a free-standing (111) film of 8 cation layers cut from polar orthorhombic (Pca21) HfO2, polar axis c, with 4 H2O taken up on each face per 45 Å² cell / r²SCAN+rVV10 (remark: not checked against measurements) / mean bond length of O bound to 3 cations (at the polarization's positive face): 2.10 Å / mean Bader charge of O bound to 3 cations (at the polarization's positive face): -1.32 e / mean bond length of O bound to 4 cations (at the polarization's positive face): 2.18 Å / mean Bader charge of O bound to 4 cations (at the polarization's positive face): -1.34 e / mean bond length of OH bound to 1 cation (at the polarization's positive face): 2.13 Å / mean Bader charge of OH bound to 1 cation (at the polarization's positive face): -0.71 e
Mo substituted at the Ta position in non-crystalline Ta4N, mean across local environments, one per site / PBEsol on r²SCAN geometries (remark: not checked against measurements; a learned potential made the glass) / substitution energy (against bulk Mo and bulk Ta): 0.27 eV